Calculated properties

formula	system	method	remark	result
solid HgI2	layered structure, space group I41/amd, 8 formula units per primitive cell	rev-vdW-DF2	this method missed its lab check on differences between like compounds; melting and decomposition are ignored; this functional's sublimation energies depend on the pseudopotentials	log10(p_vap/Pa) at 25 °C -1.5; log10(p_vap/Pa) at 75 °C 0.6; log10(p_vap/Pa) at 125 °C 2.1; log10(p_vap/Pa) at 175 °C 3.3; T_sub at a vapor pressure of 1 Torr 399 K
solid Ga(acac)3	molecular crystal, space group P21/c, 4 formula units per primitive cell, hypothetical packing copied from the Al analogue	PBE0-D4//rev-vdW-DF2	the same calculation in rev-vdW-DF2 missed its lab check on differences between like compounds; melting and decomposition are ignored; this method overstates metal-organics' vapor pressures, on average over tenfold; a very soft mode may overstate the entropy and pressure	log10(p_vap/Pa) at 25 °C -1.7; log10(p_vap/Pa) at 75 °C 1.5
solid Fe(tmeda)(hfac)2	molecular crystal, space group C2/c, 2 formula units per primitive cell	r2SCAN-D4//rev-vdW-DF2	the same calculation in rev-vdW-DF2 missed its lab check on differences between like compounds; melting and decomposition are ignored; this method overstates metal-organics' vapor pressures, on average over tenfold; a very soft mode may overstate the entropy and pressure	log10(p_vap/Pa) at 25 °C -1.2; log10(p_vap/Pa) at 50 °C 0.4; log10(p_vap/Pa) at 100 °C 2.8; log10(p_vap/Pa) at 150 °C 4.7; T_sub at a vapor pressure of 1 Torr 357 K
molecular solid W(C₅H4C(CH3)3)2H₂	molecular crystal, space group P-1, 2 formula units per primitive cell, hypothetical packing copied from the Mo analogue	rev-vdW-DF2	this method missed its lab check on differences between like compounds; melting and decomposition are ignored; this method overstates metal-organics' vapor pressures, on average over tenfold; this functional's sublimation energies depend on the pseudopotentials	log10(p_vap/Pa) at 25 °C -3.4; log10(p_vap/Pa) at 75 °C -0.5; log10(p_vap/Pa) at 125 °C 1.7; log10(p_vap/Pa) at 175 °C 3.4; T_sub at a vapor pressure of 1 Torr 409 K